DFT results

Fe4Ga2HMn2(112) surface [P4/mmm] / RPBE (remark: on (112), next to Mn) / barrier to splitting gaseous CO2 in RPBE: 0.362 eV
Co7Mn(111) surface [Fm-3m] / RPBE (remark: on the Co side of (111), next to Co) / barrier to splitting gaseous CO2 in RPBE: 0.782 eV